DFT results

When a substitutional bromine impurity at the selenium site in Ag₃NO₃Se in R3c, no. 161 (1 in 4) is calculated with DD-r²SCANH, the calculated electronic gap between occupied and empty levels is 0.000 eV, the net μ_spin per cell is 1 Bohr magnetons and the largest atomic spin magnetic moment is 0.285 Bohr magnetons.
We ran PBEsol on a film with its surfaces parallel to the (001) planes of Mg₃PdIn (about 9 Å thick (on the ordered crystal's own axes), with Al for the outermost In) and found that its electron work function is 3.82 eV.
We ran PBEsol on a neutral N interstitial in ZrRuAu2 in P4/mmm (32-atom cell, from the pure elements) and found that its formation energy E_f is 1.06 eV.
We ran PBEsol on Cs₂ScInO₄ in P2/m, no. 10 and found that its orientationally averaged effective hole mass (harmonic average) is 0.895 m0.
We ran DD-r²SCANH on a neutral selenium antisite on the sulfur site in Pb₄SSe₂Te in P2/m, no. 10 (32-atom cell) and found that its calculated maximum gap around the Fermi energy is 0.641 eV and its calculated electronic gap between occupied and empty levels is 0.641 eV.
When a neutral vacant sodium site in tetragonal sodium aluminum hydride (60-atom cell, from the pure elements) is calculated with PBEsol, the formation energy E_f is 3.90 eV.
We ran HSE06 on the (010) surface of Au2Ag7Ga2 in C2/m (8.0 Å film) (remark: doubtful) and found that its average DOS within approximately ±0.2 eV of the Fermi level is 0.291 states/eV per atom.
When Sc₄Ir₂Rh in R-3m, no. 166 is calculated with HSE06 (remark: doubtful: it includes the strain energy of another functional's geometry), the enthalpy of formation is -1.08 eV atom⁻¹.
We ran HSE06 on a substitutional selenium impurity at the nitrogen site (next to 4 Nb and 2 Zr) in ZrNbCN in Pmm2, no. 25 (1 in 8) and found that its average DOS within approximately ±0.4 eV of the Fermi level is 0.215 states/eV per atom.
We ran r²SCAN+rVV10 on neutral interstitial lithium in Si₅C₃ in P3m1, no. 156 (32-atom cell) and found that its average DOS within approximately ±0.4 eV of the Fermi level is 0.125 states/eV per atom.
We ran r2SCAN on a neutral Rh vacancy in Mg2ZrRh in F-43m (32-atom cell) and found that its avg. 1NN radial relaxation around the defect (+ outward, − inward) is 0.045 Å and its largest displacement magnitude among host-lattice atoms is 0.075 Å.
When IrIn₃(1 1 0) surface in Pnma, no. 62 (5.5 Å film) is calculated with r2SCAN, the specific surface energy is 0.89 J m-2.
When Ni2CuAl2 in P3m1 is calculated with SevenNet-l3i5 (machine-learned potential), the compression modulus is 143 GPa.
We ran HSE06 on the (100) surface of Pd2PtSn2 in Cmc21 (8.6 Å film) and found that its calculated bandgap energy is 0.00 eV.
When a substitutional iodine impurity at the tellurium site in Sc₆CrTe₂ in P-62m, no. 189 (1 in 6) is calculated with r2SCAN, the unit cell dimension a is 7.680 Å, the c-axis length is 3.921 Å, the avg. dopant–NN distance (9 neighbors) is 3.108 Å and the atomic volume change ΔΩ/Ω0 is 0.199 %.
When SnHg₃S₄ in I-42m, no. 121 is calculated with r²SCAN+SOC, the electron band mass is 0.31 m0.
We ran r2SCAN on Cd₅SSe₄ in C2/m, no. 12 and found that its mass density is 6.712 g/cm3, its average nearest-neighbor distance is 2.783 Å, its unit cell dimension a is 13.25 Å, its lattice parameter b is 3.992 Å, its c-axis length is 9.785 Å and its conventional unit-cell parameter β is 119.5 °.
When an isolated sheet of CoPtSe₄ in P2/m, no. 10 (3 layers) is calculated with PBEsol+DMFT, the maximum dynamically screened moment of a d shell in the paramagnetic state is 0.173 Bohr magnetons, the max. instantaneous d moment is 1.343 Bohr magnetons and the effective mass enhancement is 1.104.
When a substitutional hafnium impurity at the titanium site in CuTi₂Te₄ in I4₁/amd, no. 141 (1 in 8) is calculated with PBEsol, the average DOS within approximately ±0.4 eV of the Fermi level is 0.630 states/eV per atom, the spin polarization ratio near the Fermi energy is 16.49 %, the net μ_spin per cell is 1.936 Bohr magnetons and the largest atomic spin magnetic moment is 0.301 Bohr magnetons.
When the (0001) surface of TaNb2Co9 in R-3m (6.2 Å film) is calculated with PBEsol+DMFT, the calculated bandgap energy is 0.00 eV.
When MgSnO₂(1 0 0) surface in Ama2, no. 40 (14.5 Å film) is calculated with r2SCAN, the E_vac − E_CBM is 2.29 eV.
We ran optB86b-vdW on a neutral vacant silicon site (site 3 of 4) in SnGeSi₄ in P-3m1, no. 164 (36-atom cell, from the pure elements) (remark: doubtful: it includes the strain energy of another functional's geometry) and found that its formation energy E_f is 2.43 eV.
When the (010) surface of Cd3Zn2Te5 in Cm (4.5 Å film) is calculated with r2SCAN, the specific surface energy is 0.23 J m-2.
When Rb₂RuI₆(1 1 1) surface in Fm-3m, no. 225 (19.1 Å film) is calculated with HSE06, the calculated bandgap energy is 1.05 eV.
We ran HISS on EuPdGe₃ in I4mm, no. 107 and found that its largest atomic spin magnetic moment is 6.964 Bohr magnetons.
When RuRhCo(1 0 0) surface in I4mm, no. 107 (9.2 Å film) is calculated with r2SCAN, the average DOS within approximately ±0.2 eV of the Fermi level is 1.215 states/eV per atom, the spin polarization ratio near the Fermi energy is -7.30 % and the largest atomic spin magnetic moment is 2.027 Bohr magnetons.
When a substitutional manganese impurity at the cobalt site in NbIrCo₄ in F-43m, no. 216 (1 in 16) is calculated with PBEsol+DMFT, the maximum dynamically screened moment of a d shell in the paramagnetic state is 2.525 Bohr magnetons and the max. instantaneous d moment is 2.996 Bohr magnetons.
We ran MS2 on a substitutional chlorine impurity at the sulfur site (next to 1 Pt and 2 Sn) in Sn₂PtS₆ in C2/m, no. 12 (1 in 18) (remark: doubtful: it includes the strain energy of another functional's geometry) and found that its ΔE_sub is 0.41 eV.
When Pt substituting for Ir in W3Mo3RuIr in R3 (1 in 4) is calculated with HSE12, the average DOS within approximately ±0.4 eV of the Fermi level is 0.678 states/eV per atom.
When a (10-10) film of BaSr (about 11 Å thick, with Cs for the outermost Ba) is calculated with HSE06, the calculated bandgap energy is 0.00 eV.
We ran BEEF-vdW on a neutral niobium antisite on the titanium site (site 2 of 2) in Ti₄TaNb₃C₈ in C2/m, no. 12 (48-atom cell) and found that its average DOS within approximately ±0.4 eV of the Fermi level is 0.321 states/eV per atom.
We ran HSE06 on Mg₄Au₃Cu(11-20) surface in R-3m, no. 166 (6.8 Å film) and found that its calculated bandgap energy is 0.00 eV.